Simulation summary

When N-doped tetragonal (P42/nmc) Hf0.5Zr0.5O2 with N on 6.25% of anion sites and charge-compensating O vacancies on 3.12% of O sites (fully relaxed Hf16Zr16O58N4 supercell, one special quasi-random structure) is calculated with DFT-HSE06 (remark: not checked against measurements; the tetragonal cell is distorted, and is tetragonal only on average), the theoretical Eg (counting any defect levels) is 4.99 eV.
We ran PBEsol on HSE06 geometries on hafnium-site titanium in monoclinic hafnium oxide (-2 charge state, S = 1, near-C1 symmetry) and found that its integrated spin density summed over all Hf sites is 0.28 electrons, its integrated spin density summed over all O sites is 0.35 electrons and its integrated spin density summed over all Ti sites is 1.38 electrons.
We ran r²SCAN+rVV10 on the band of the antisymmetric N-H stretch of NH2 bonded to Hf (one mode per cell) at the reacting site after the step O-HfCl3* + NH3 → O-HfCl2(NH2)* + HCl (earlier: HfCl4 binds at O-H and loses Cl as HCl) on OH-terminated α-cristobalite SiO2(101) with 4.9 single Si-OH groups per nm² (cell area 1.6 nm²) (remark: the product may have lower forms) and found that its average bond length for the stretching mode is 1.015 Å and its Cartesian interatomic force constant along the bond is 41.2 eV/Å².
When the reaction HF* → F* + H* on Mo/Si-terminated tetragonal MoSi2(110) is calculated with RPBE//rev-vdW-DF2, the forward activation barrier from the adsorbed reactant is 0.46 eV and the Ea,app (from the gas-phase reactant) is 0.37 eV.
When H_ad on the Si-terminated surface of (210)-oriented TiSi (cell edges b < c < a) is calculated with optB88-vdW//rev-vdW-DF2 (remark: the same calculation in rev-vdW-DF2 missed its lab check), the formation energy referenced to gas-phase H2 is -0.21 eV.
When a Ga atom (neighbours O at 1.83, 1.85 and 1.88 Å; H at 1.66 Å; nearest metal Zn at 3.06 Å; 1.66 Å from the defect) at an O vacancy holding one H (charge +1; as H on metal; the missing O was bonded to 1 In, 2 Ga and 1 Zn; nearest metals Ga at 1.8 Å, Zn at 1.9 Å, In at 2.6 Å, Ga at 2.9 Å and Ga at 3.3 Å) in amorphous phase of In-Ga-Zn-O with 1:3:6 cation stoichiometry is calculated with DFT-r2SCAN (remark: such values missed their lab check; a learned potential made the glass; includes a lasting rearrangement of the glass; the sign means little, as η is near 1), the C_Q(⁷¹Ga) is 11.2 MHz and the electric-field-gradient (EFG) asymmetry η is 0.87.
We ran TASK on r²SCAN+rVV10 geometries on a shorted capacitor of tetragonal (P4mm) BaTiO3 (001) between TiC(001) electrodes (16 cation planes thick, ending in TiO2 below and BaO above, rock-salt TiC strained to fit the film, abrupt single-domain model, polarized toward the top interface) (remark: not checked against measurements; the electrode is strained by up to 8.2%) and found that its out-of-plane electric field E_film (negative if opposed to the polarization P) is -1.4 MV/cm.
We ran DFT-r2SCAN on an extra Al atom in borosilicate glass with four B to 15 Si (charge 0, mean over cells) (remark: not checked against measurements; the glass is a bond-switching model; a lower path may be missing) and found that its overall barrier to travel 10 Å from the most stable position is 2.26 eV.
We ran DFT-r2SCAN on a-Al2O3/a-InGa3Zn2O8 interface with a nearby oxygen vacancy (5.0 Å from interface 1 in a-InGa3Zn2O8, coordinated by 2 Ga and 2 Zn, EF at the a-InGa3Zn2O8 VBM, chemical potential referenced to O2 molecules) (remark: one site in one model; includes a wider rearrangement of the stack; not converged with the cell's size; a lower structure may be missing; not checked against measurements) and found that its defect formation energy E_f for q = +2 is 0.30 eV.
When Li-In co-doped wurtzite ZnO with 8.33% Li and 8.33% In on the cation sites (fully relaxed Zn40Li4In4O48 supercell, one special quasi-random structure) is calculated with r²SCAN+rVV10, the volume per cation is 23.74 Å3, the axial ratio c/a is 1.586 and the average internal parameter u is 0.3867.
We ran B2GP-PLYP-D3(BJ)//ωB97X-D3(BJ) on the gas-phase DEA reaction MoFCl + e⁻ → MoCl⁻ + F (remark: not checked against measurements; a ground state's spin is unsure) and found that its 0 K thermochemical threshold energy is 4.02 eV.
We ran RPBE on titanium nitride [#225] (stretched equally in all directions within (110), thickness unconstrained) (remark: past the first instability in r2SCAN) and found that its mean in-plane true stress σ∥ (biaxial ε = 22%) is 53.2 GPa, its mean in-plane true stress σ∥ (biaxial ε = 24%) is 53.2 GPa, its mean in-plane true stress σ∥ (biaxial ε = 26%) is 52.5 GPa and its mean in-plane true stress σ∥ (biaxial ε = 28%) is 51.7 GPa.